Simulation summary

Within LDA+U, a Fe-on-Mn substitution (FeMn) in MnSiO₄ (Cmmm, no. 65) (on 1 of 6 sublattice sites) is found to have a total spin magnetic moment of the cell of 1.004 Bohr magnetons and a largest local spin magnetic moment μ_spin of 3.534 Bohr magnetons.
Within PBE, a S-on-C substitution (SC) (next to 4 Nb and 2 Sc) in Nb₂Sc₂BC (Cm, no. 8) (on 1 of 4 sublattice sites) is found to have a lattice constant a of 11.43 angstrom, a length of lattice vector b of 6.521 angstrom, a cell parameter along the c axis of 6.598 angstrom, an average nearest-neighbor distance at the 6-coordinate dopant site of 2.438 angstrom and a ΔV/V (per-atom volumes) of 2.403 %.
The (110) surface of SnGe (F-43m) (8.6 Å film, hydrogen-capped) was studied in PBEsol, where its z_max − z_min of the non-H nuclei in the slab equals 6.401 angstrom and its minimum interatomic distance excluding H atoms equals 2.621 angstrom.
ZrHfC₂ (112̄0) (P6̄m2, no. 187) (10.0 Å thick film) was studied in r2SCAN, where its WF equals 3.5 eV.
A neutral Mo-on-S antisite defect (MoS) (site 2 of 2) in rhombohedral molybdenum(IV) sulfide (36-atom simulation cell, -1% equibiaxial strain parallel to (0001)) was studied in rev-vdW-DF2, where its total spin magnetic moment of the cell equals 2 Bohr magnetons and its largest local spin magnetic moment μ_spin equals 1.472 Bohr magnetons.
Within LDA, NbSi5C6 (P3m1) is found to have a density of electronic states g(E) within roughly 0.4 eV on either side of the Fermi level of 0.202 states/eV per atom.
Within PBE+D3, an As-on-S substitution (AsS) in zinc(II) sulfide (Cmc2₁, no. 36) (-1% equibiaxial strain parallel to (101̄0), As doping level 6.25%) is found to have a total spin magnetic moment of the cell of 0.926 Bohr magnetons and a largest local spin magnetic moment μ_spin of 0.459 Bohr magnetons.
Within SevenNet-0+D3(BJ) (machine-learned potential), In₂SeS (P3̄m1, no. 164) is found to have a heat of formation of -0.5 eV atom⁻¹.
Within PBE, Sn₂Al₂FeMn (001) (P4̄m2, no. 115) (12.0 Å thick film) is found to have a WF of 4.4 eV.
The (10-10) surface of C14 TaCo2 (P63/mmc) (4.1 Å film) was studied in EAM (force field), where its surface energy γ equals 2.3 J/m².
Within LDA, Pb₃S₂Se (010) (Immm, no. 71) (12.0 Å thick film) is found to have an electron affinity of 3.7 eV.
Within LDA, neutral interstitial H (Hᵢ) in trigonal tellurium (P3₁21, no. 152) (27-atom supercell, referenced to the pure elements) is found to have a ΔE_f of 1.1 eV.
Within r2SCAN+rVV10, tungsten digermanide (100) (I4/mmm, no. 139) (8.3 Å thick film) (remark: doubtful: it includes the strain energy of another functional's geometry) is found to have a surface energy γ of 2.3 J/m².
A thin film exposing the (100) face of PdCo (thickness ≈ 8 Å, indexed as {110} in the underlying cubic cell) was studied in LDA, where its density of electronic states g(E) within roughly 0.2 eV on either side of the Fermi level equals 1.135 states/eV per atom, its DOS spin polarization near E_F equals -72.85 % and its largest local spin magnetic moment μ_spin equals 1.997 Bohr magnetons.
An O-on-N substitution (ON) (next to 6 Zr) in Zr₃HfN₄ (Pm3̄m, no. 221) (on 1 of 16 sublattice sites) was studied in PBEsol, where its density of electronic states g(E) within roughly 0.4 eV on either side of the Fermi level equals 0.307 states/eV per atom.
A Zn-on-Ga substitution (ZnGa) (site 4 of 8) in Ga₈As₇Sb (Cm, no. 8) (on 1 of 24 sublattice sites) was studied in PET-OMat-S (machine-learned potential), where its ΔE_sub equals 0.4 eV.
spinel magnesium indate (Fd3̄m, no. 227) was studied in PBEsol, where its bulk elastic modulus equals 142 GPa.
The (101) surface of TlSe (I4/mcm) (5.2 Å film) was studied in LDA (remark: doubtful: the cells may differ in a second way, such as a distortion that only some of them made, so their differences needn't come from the stated change), where its ionization potential equals 5.2 eV.
Within PBEsol, Sn₂ZrTiS₈ (C2/m, no. 12) is found to have an average bond length from Sn to its 6 closest atoms of 2.573 angstrom and an average bond length from Zr to its 6 closest atoms of 2.558 angstrom.
Ga₃PAs₂ (Imm2, no. 44) was studied in PBEsol, where its lattice constant a equals 3.947 angstrom, its length of lattice vector b equals 11.85 angstrom and its cell parameter along the c axis equals 5.584 angstrom.
NaH (Fm-3m) was studied in HSE06@PBE, where its calculated widest band gap in the vicinity of the Fermi level equals 4.856 eV and its calculated electronic gap between occupied and empty levels equals 4.856 eV.
The (100) surface of VNbO4 (I-4m2) (3.9 Å film) was studied in PBEsol, where its WF equals 4.6 eV.
Experiment gives SiO2 (low quartz (α-quartz), P3121) a formation enthalpy of -910.9 kJ/mol, or -3.147 eV/atom (298 K). Within PBE, β-quartz silicon dioxide is found to have a heat of formation of -2.7 eV atom⁻¹.
A neutral missing Ti atom (VTi) (site 2 of 2) in WTi₃C₂ (Ima2, no. 46) (24-atom simulation cell) was studied in r2SCAN+SOC, where its density of electronic states g(E) within roughly 0.4 eV on either side of the Fermi level equals 0.541 states/eV per atom.
Within r2SCAN, SnGeSeTe (R3m, no. 160) is found to have a cell volume per atom of 28 Å^3/atom.
Within PBE, Mn₄Sb₃As (P6̄m2, no. 187) is found to have a density of electronic states g(E) within roughly 0.4 eV on either side of the Fermi level of 0.666 states/eV per atom, a DOS spin polarization near E_F of -15.65 % and a largest local spin magnetic moment μ_spin of 3.257 Bohr magnetons.
Within PBE0, BiSnSbSe₄ (R3m, no. 160) is found to have a calculated band-gap energy of 0.9 eV.
Within PBEsol, CuFe (110) (P4/mmm, no. 123) (7.0 Å thick film) is found to have a net magnetization of 1.4 Bohr magnetons per atom.
Within PBEsol, a neutral missing Sn atom (VSn) in SnGeO₄ (Cmmm, no. 65) (24-atom simulation cell) is found to have a total spin magnetic moment of the cell of 3.963 Bohr magnetons and a largest local spin magnetic moment μ_spin of 0.647 Bohr magnetons.
The (110) surface of Co (Fm-3m) (6.2 Å film) was studied in PBE, where its net magnetization equals 1.7 Bohr magnetons per atom.
MgCaGe₂Si₂ (R3m, no. 160) was studied in PBEsol, where its lattice constant a equals 3.840 angstrom, its cell parameter along the c axis equals 29.55 angstrom, its ρ equals 3.509 g/cm³, its ⟨d_NN⟩ equals 2.601 angstrom and its minimum nearest-neighbour distance equals 2.428 angstrom.
Within LDA, the (001) surface of NiSi (Pmmn) (14.0 Å film) (remark: doubtful: it includes the strain energy of another functional's geometry) is found to have a surface energy γ of 2.2 J/m².